Calculated properties

With DFT (r2SCAN), we obtain for Ga1 La4 Pt1 (space group P2_1/m, No. 11) a free-carrier plasma frequency of 2.32 eV, a root-mean-square Fermi velocity of 2.64 ×10⁵ m/s, an interconnect figure of merit ρλ of 25.9 ×10⁻¹⁶ Ω m², a plasma frequency along the direction where it is lowest of 2.09 eV, a largest principal plasma frequency of 2.68 eV and a best-axis ρλ of 20.2 ×10⁻¹⁶ Ω m².
With DFT (r2SCAN), we obtain for A15 Ti3Ir a free-carrier plasma frequency of 3.23 eV, a root-mean-square Fermi velocity of 2.59 ×10⁵ m/s, an interconnect figure of merit ρλ of 13.0 ×10⁻¹⁶ Ω m² and a degree of spin polarization of the current of 9 %.
With DFT (r2SCAN), we obtain for EuRu4P12 (space group Im-3) a free-carrier plasma frequency of 1.40 eV, a root-mean-square Fermi velocity of 2.51 ×10⁵ m/s, an interconnect figure of merit ρλ of 85.8 ×10⁻¹⁶ Ω m² and a degree of spin polarization of the current of -44 %.
With DFT (r2SCAN), we obtain for neptunium (Np) (space group Pnma, No. 62) a free-carrier plasma frequency of 2.52 eV, a root-mean-square Fermi velocity of 1.48 ×10⁵ m/s, an interconnect figure of merit ρλ of 12.4 ×10⁻¹⁶ Ω m², a plasma frequency along the direction where it is lowest of 2.43 eV, a largest principal plasma frequency of 2.58 eV and a best-axis ρλ of 11.5 ×10⁻¹⁶ Ω m².
Calculations on Ba3 Ca1 Pt1 (space group Pm-3m, No. 221) with DFT (r2SCAN) yield a free-carrier plasma frequency of 2.63 eV, a root-mean-square Fermi velocity of 4.61 ×10⁵ m/s and an interconnect figure of merit ρλ of 33.4 ×10⁻¹⁶ Ω m².
Calculations on Ag3 Al6 Zn2 (space group R-3m, No. 166) with DFT (r2SCAN) yield a free-carrier plasma frequency of 7.14 eV, a root-mean-square Fermi velocity of 10.2 ×10⁵ m/s, an interconnect figure of merit ρλ of 10.5 ×10⁻¹⁶ Ω m², a plasma frequency along the direction where it is lowest of 5.68 eV, a largest principal plasma frequency of 7.77 eV and a best-axis ρλ of 9.01 ×10⁻¹⁶ Ω m².
With DFT (r2SCAN), we obtain for Al1 Mn1 Pt2 (space group I4/mmm, No. 139) a free-carrier plasma frequency of 5.04 eV, a root-mean-square Fermi velocity of 7.50 ×10⁵ m/s, an interconnect figure of merit ρλ of 15.4 ×10⁻¹⁶ Ω m², a plasma frequency along the direction where it is lowest of 2.61 eV, a largest principal plasma frequency of 5.90 eV and a best-axis ρλ of 11.6 ×10⁻¹⁶ Ω m².
Calculations on Ag2 Cu1 Sc3 (space group P4/mmm, No. 123) with DFT (r2SCAN) yield a free-carrier plasma frequency of 4.89 eV, a root-mean-square Fermi velocity of 5.08 ×10⁵ m/s, an interconnect figure of merit ρλ of 10.9 ×10⁻¹⁶ Ω m², a plasma frequency along the direction where it is lowest of 4.83 eV, a largest principal plasma frequency of 4.92 eV and a best-axis ρλ of 10.6 ×10⁻¹⁶ Ω m².